Compound; Symmetry; Method; Result
NbW₂S₅Se; P3m1; DFT-HSE06; calculated band gap 0.00 eV
Mg2GaN; R-3m; LDA+SOC; calculated band gap 0.00 eV
cadmium pyrotantalate; C2/m; DFT-HSE06; "density 6.721 g/cm³; mean distance to the nearest neighbour 1.932 Å; lattice constant a 6.689 Å; lattice constant b 9.541 Å; lattice constant c 5.497 Å; β of the conventional cell 100.2 °"
Sc₄ZrAu; P4/mmm; DFT-PBEsol; bulk modulus 69 GPa